Computed values

Crystal; Case; Method; Remark; Result
reaction Ru(Me-amd)2(CO)2* → Ru(CH3NC(CH3)NCH2)(Me-amd)(CO)2* + H* on Ru(10-11); Me-amd: N,N'-dimethylacetamidinate; r2SCAN+rVV10//rev-vdW-DF2; the same calculation in rev-vdW-DF2 missed its lab check; "E_TS − E_IS, with the adsorbed reactant as initial state 0.30 eV; transition-state energy relative to the gas-phase reactant -5.86 eV"
the reaction Mo((CH3)3CN)2Cl2* → Mo((CH3)3CN)2Cl* + Cl* on Mo(110); -; r2SCAN+rVV10//rev-vdW-DF2; "the same calculation in rev-vdW-DF2 missed its lab check; it probably has a faster way to split; an earlier saddle may be higher"; "E_TS − E_IS, with the adsorbed reactant as initial state 0.06 eV; transition-state energy relative to the gas-phase reactant -6.06 eV"
reaction Ti(CH3)(Cp)* → Ti(CH3)* + (Cp)* on Si-terminated C49-TiSi2(021) (axes a < c < b); -; rev-vdW-DF2; "this method missed its lab check; a much lower path may exist; DFT didn't follow the whole path"; E_TS − E_IS, with the adsorbed reactant as initial state 1.66 eV
surface reaction SiH2F(a) → SiHF(a) + H(a) on the Si termination of hexagonal MoSi2(10-11); -; r2SCAN+rVV10//rev-vdW-DF2; "the same calculation in rev-vdW-DF2 missed its lab check; the surface itself rearranges; a pose with a barely broken bond is lower"; E_TS − E_IS, with the adsorbed reactant as initial state 0.06 eV
decomposition of adsorbed CCHCHCCHC to adsorbed CCHCHC and adsorbed CHC on the Rh(111) surface; -; r2SCAN+rVV10//rev-vdW-DF2; "the same calculation in rev-vdW-DF2 missed its lab check; the slab's lower magnetic state isn't used"; E_TS − E_IS, with the adsorbed reactant as initial state 1.47 eV
the reaction CH3NC(CH3)NCH2* → CH3CNCH2* + CH3N* on Ni/Si-terminated NiSi(111); -; RPBE//rev-vdW-DF2; the surface itself rearranges; "E_TS − E_IS, with the adsorbed reactant as initial state 1.30 eV; transition-state energy relative to the gas-phase reactant -0.56 eV"
surface step CH3CHCH2(ads) → CH3CHCH(ads) + H(ads) on CsCl-structured RuSi(110) with mixed Ru/Si termination; -; rev-vdW-DF2; this method missed its lab check; "E_TS − E_IS, with the adsorbed reactant as initial state 0.81 eV; transition-state energy relative to the gas-phase reactant -0.12 eV"
reaction Al(CH3CH(CH3)O)(CH3)2* → Al(CH3CH(CH3)O)(CH3)* + CH3* on Al-terminated γ-TiAl(110); -; r2SCAN+rVV10//rev-vdW-DF2; "the same calculation in rev-vdW-DF2 missed its lab check; the slab's lower magnetic state isn't used; the top lies below the separated reactants or products"; "E_TS − E_IS, with the adsorbed reactant as initial state 0.03 eV; transition-state energy relative to the gas-phase reactant -2.13 eV"